First-principles data

F₄INaO (I4) by DD-r²SCANH with spin-orbit coupling -> DD-r²SCANH Eg(min. direct) − Eg(fundamental) 0.12 eV
H₄N₂Sn (Cmc2₁) by HSE06 -> calculated minimum vertical gap between the valence and conduction bands 1.35 eV
BaPtBr4 (I4/mcm) by r2SCAN -> electric field gradient Vzz at the Br site 40.61 10²¹ V/m², EFG asymmetry parameter η at Br 0.41, ν_NQR(⁷⁹Br) 155.8 MHz, ⁷⁹Br quadrupolar coupling constant CQ 303.1 MHz
NaBaBiCl6 (P312) by HSE06 -> calculated minimum vertical gap between the valence and conduction bands 4.98 eV
CaMg2Pd (Cmcm) by r2SCAN -> mean absorption cross section per unit volume of a small sphere in water at wavelengths from 700 to 1350 nm 3.1 μm² per μm³, mean absorption cross section per unit volume of a small sphere in water at wavelengths from 400 to 700 nm 34.1 μm² per μm³
SrMg6Cd2 (P4/mmm), (001) surface by r2SCAN -> surface energy per unit area 0.81 J/m2
O₅Rb₂Ti₂ (C2/m) by r²SCAN+rVV10 -> formation enthalpy -2.90 eV/atom
HgPd₂Te₃ (P-3m1) by r²SCAN+rVV10 -> formation enthalpy -0.34 eV/atom
NaSbTe₂ (R-3m) by r²SCAN+rVV10 (remark: without LO-TO splitting) -> highest Γ-point phonon frequency 169 1/cm
inverse spinel Ga₂MgO₄ (Imma) by HSE06 -> net magnetic moment μ 0.00 μ_B/atom
AuBa₂ (Pnma) by r²SCAN, for the best-conducting or the mean polarisation -> lowest plasmon energy for the most conductive or the average polarisation 8.54 eV
BiNaTl₂ (Fm-3m) by PBEsol -> volume per atom 29.0 Å3/atom
Cd₈Hg₆La₂Zn₃ (R-3m) by a learned potential, quasi-harmonic to first order, on a structure that the potential relaxed and DFT didn't -> αL (directional avg., 300 K, ML potential) 23.4 ×10⁻⁶ K⁻¹, thermodynamic Grüneisen parameter at 300 K computed with a machine-learned interatomic potential 2.67, thermal pressure coefficient at 300 K from a machine-learning potential 5.13 MPa/K, linear thermal expansion coefficient along the a axis at 300 K from a machine-learning potential 27.0 ×10⁻⁶ K⁻¹, αb (300 K, MLIP) 27.0 ×10⁻⁶ K⁻¹, axial thermal expansivity (1/c)(dc/dT) at 300 K from an ML potential 16.2 ×10⁻⁶ K⁻¹
ScGeSi (Cmcm), wavelength: 633, thickness: 10 by PBEsol, from the optical spectrum -> intraband plasma frequency 5.55 eV
AcNaS₂ (R-3m) by HSE06 -> calculated minimum vertical gap between the valence and conduction bands 4.02 eV
CdPtSn (R-3m) by r2SCAN -> net magnetic moment μ 0.00 μ_B/atom